{"formula": "Sc4TiNbIn6", "sg": "I4/mmm", "xc": "HISS", "theoretical electronic band gap [eV]": 0.00}
{"formula": "monoclinic Ti5W", "sg": "C2/m", "xc": "PBEsol", "theoretical electronic band gap [eV]": 0.00}
{"formula": "Ag2Ga2SeSTe2", "sg": "C2", "xc": "HSE06", "theoretical electronic band gap [eV]": 1.43}
{"formula": "hexagonal TlYSe2", "sg": "P63/mmc", "case": "ε_biax = +2% in the (0001) plane, all other strains zero", "xc": "DD-PBE0", "theoretical electronic band gap [eV]": 1.97}